Calculated properties

When the zinc-blende gallium bismide (1 1 0) surface (F-43m, No. 216) (film 13.4 angstroms in thickness) is calculated with r²SCAN (remark: doubtful: it includes the strain energy of another functional's geometry), the surface energy is 0.40 J/m².
We ran PBEsol on the ScGaN2 (11-20) surface (P3m1, No. 156) (film 5.0 angstroms in thickness) and found that its surface energy is 1.57 J/m².
When the Ni5Ag2 (1 0 0) surface (C2/m, No. 12) (film 10.2 angstroms in thickness) is calculated with EAM (force field), the surface energy is 1.53 J/m².
When the thorium dodecaboride (0 0 1) surface (Fm-3m, No. 225) (film 7.6 angstroms in thickness) is calculated with rVV10 (remark: doubtful: it includes the strain energy of another functional's geometry), the surface energy is 3.68 J/m².
When the orthorhombic dibismuth triselenide (1 0 0) surface (film 5.8 angstroms in thickness) is calculated with r²SCAN (remark: doubtful: it includes the strain energy of another functional's geometry), the surface energy is 0.11 J/m².
We ran PBEsol on the SnSiO4 (0 1 0) surface (Cmmm, No. 65) (film 12.9 angstroms in thickness) and found that its surface energy is 1.24 J/m².
When the TiPtCuAl3 (0 1 0) surface (Amm2, No. 38) (film 3.7 angstroms in thickness) is calculated with r²SCAN (remark: doubtful: it includes the strain energy of another functional's geometry), the surface energy is 1.77 J/m².
When the PbCdSSe (11-20) surface (R3m, No. 160) (film 8.0 angstroms in thickness) is calculated with PBEsol, the surface energy is 0.26 J/m².